DFT results

Sn₂Ge₃SiN₈ (space group Imm2), neutral vacancy on the Sn sublattice (V(Sn)), 28-atom cell, from the pure elements by HSE06 (remark: doubtful: it includes the strain energy of another functional's geometry) => formation energy 6.92 eV
ZrRu2Sn (space group P4/mmm), neutral Sn-on-Zr antisite, 32-atom cell, from the pure elements by r2SCAN+rVV10 => formation energy 1.72 eV